[rev-vdW-DF2//r2SCAN+rVV10] clean Cu(111) surface, reaction RuO4 → RuO3* + O* at a full inhibitor layer of ethanol (bound by EtOH → C2H5O* + ½ H2; 4.7 per nm²), less one molecule per cell,, simulation cell cross-section 1.48 nm² (remark: not checked against measurements; an unconfirmed saddle; its electronic state is in doubt; the inhibitors move aside, over an unknown barrier): apparent barrier (transition state vs. separated reactants) = -2.26 eV, surface reaction barrier starting from the adsorbed state = 0.53 eV, increase in TS energy caused by the inhibitor, relative to the uninhibited surface, each at its best site = -0.47 eV